Calculated properties

When cation-codoped polar orthorhombic HfO2 containing In (6.25% of cation sites) and Ta (6.25% of cation sites) (zero stress, one Hf28In2Ta2O64 SQS supercell, coherent switching, oxygen moving across the cation planes, Pbcm pathway) is calculated with r2SCAN+rVV10, the V‡ per cation site is 32.31 Å^3 and the calculated band-gap energy (at the transition state) is 4.3 eV. When tetragonal (P42/nmc) Hf0.5Zr0.5O2 with Ce on 3.12% of the cation sites (stress-free, one quasi-random Zr16Hf15CeO64 cell) is calculated with r2SCAN+rVV10, the volume per cation is 33.49 Å^3. We ran r2SCAN+rVV10 on rock salt Al0.75Sc0.25N with B on 8.33% of the cation sites (stress-free, one quasi-random Al32Sc12B4N48 cell) and found that its volume per cation is 18.27 Å^3. When polar orthorhombic (space group No. 29) ZrO2 co-substituted with Gd (3.12% of cation sites) and Ga (3.12% of cation sites) plus compensating O-site vacancies (1.56% of O sites) (fully relaxed, one Zr30GdGaO63 SQS, lowest unconstrained polarization switching pathway found for 32 f.u.) is calculated with r2SCAN+rVV10 (remark: 4f levels left out), the V‡ per cation site is 34.01 Å^3 and the calculated band-gap energy (at the transition state) is 4.2 eV. When wurtzite Al0.67Sc0.33N with Y on 8.33% of the cation sites ((0001) film at 0% biaxial strain, one quasi-random Al28Sc16Y4N48 cell, uniform polarization reversal through the layered hexagonal structure) is calculated with r2SCAN+rVV10, the V‡ per cation site is 21.89 Å^3, the c/a ratio at the transition state is 1.373 and the calculated band-gap energy (at the transition state) is 1.5 eV. When Nb,N-codoped polar orthorhombic ZrO2 (Pca2₁) with Nb on 12.5% of cation sites and N on 6.25% of anion sites (fully relaxed, one Zr28Nb4O60N4 SQS, lowest unconstrained polarization switching pathway found for 32 f.u.) is calculated with r2SCAN+rVV10, the V‡ per cation site is 33.78 Å^3 and the calculated band-gap energy (at the transition state) is 3.2 eV. When wurtzite ZnO co-doped with Li (4.17% of cation sites) and Ga (4.17% of cation sites) (0 GPa, Zn44Li2Ga2O48 quasirandom supercell, single configuration) is calculated with r2SCAN+rVV10, the volume per cation is 23.26 Å^3, the c/a ratio is 1.609 and the mean internal coordinate u is 0.3800. We ran r2SCAN+rVV10 on wurtzite AlN with Lu on 16.7% of the cation sites ((0001) film at 0% biaxial strain, one quasi-random Al40Lu8N48 cell) and found that its volume per cation is 22.48 Å^3, its c/a ratio is 1.574, its mean internal coordinate u is 0.3865 and its half the trace of the in-plane stress tensor (tensile positive) is 0.0 GPa. When the tetragonal (P42/nmc) phase of Hf0.5Zr0.5O2 doped with Y on 6.25% of cation sites, with 1.56% of the O sites vacant for charge compensation (epitaxial constraint: polar phase (111), biaxial strain +1%, orientation of lowest energy for this phase, 1 SQS, Hf15Zr15Y2O63) is calculated with r2SCAN+rVV10 (remark: the tetragonal cell is distorted, and is tetragonal only on average), the volume per cation is 33.80 Å^3 and the half the trace of the in-plane stress tensor (tensile positive) is 1.0 GPa. We ran r2SCAN+rVV10 on Ca+Nb co-substituted rocksalt GaN (cation-site fractions: 4.17% Ca, 2.08% Nb) (0 GPa, Ga45Ca2NbN48 quasirandom supercell, single configuration) and found that its volume per cation is 19.16 Å^3. We ran r2SCAN+rVV10 on La-substituted Pbca Hf0.5Zr0.5O2 (antipolar orthorhombic), La/(all cations) = 6.25%, compensating O vacancy site fraction = 1.56% (epitaxial constraint: polar phase (001), biaxial strain +3%, orientation of lowest energy for this phase, 1 SQS, Hf15Zr15La2O63) and found that its volume per cation is 34.93 Å^3 and its half the trace of the in-plane stress tensor (tensile positive) is 9.9 GPa. We ran r2SCAN+rVV10 on wurtzite-phase GaN (ε = 0% (biaxial), (0001) film, collective wurtzite-to-wurtzite inversion via the layered-hexagonal geometry) and found that its V‡ per cation site is 22.08 Å^3, its c/a ratio at the transition state is 1.590 and its calculated band-gap energy (at the transition state) is 2.5 eV. We ran r2SCAN+rVV10 on Ge-substituted ZrO2 with the tetragonal P42/nmc structure and an Ge cation fraction of 6.25% (epitaxial constraint: polar phase (001), biaxial strain -2%, orientation of lowest energy for this phase, 1 SQS, Zr30Ge2O64) and found that its volume per cation is 32.82 Å^3 and its half the trace of the in-plane stress tensor (tensile positive) is -6.5 GPa. We ran r2SCAN+rVV10 on magnesium and tantalum co-doped zinc blende AlN, 4.17 at.% Mg and 2.08 at.% Ta on the cation sublattice (0 GPa, Al45Mg2TaN48 quasirandom supercell, single configuration) and found that its volume per cation is 21.14 Å^3. When Hf0.5Zr0.5O2:In (Pca2₁, 12.5% cation-site substitution, 3.12% of O sites vacant for charge balance) (zero external stress, single Hf14Zr14In4O62 SQS cell, concerted ferroelectric switching via tetragonal geometry) is calculated with r2SCAN+rVV10 (remark: the tetragonal structure is distorted), the V‡ per cation site is 33.70 Å^3 and the calculated band-gap energy (at the transition state) is 3.9 eV. We ran r2SCAN+rVV10 on polar orthorhombic (space group No. 29) Hf0.5Zr0.5O2 co-substituted with La (3.12% of cation sites) and Gd (3.12% of cation sites) plus compensating O-site vacancies (1.56% of O sites) (0 GPa, Hf15Zr15LaGdO63 quasirandom supercell, single configuration) and found that its volume per cation is 33.98 Å^3 and its average anion off-centring along the polar direction, relative to the fluorite sites is 0.280 Å.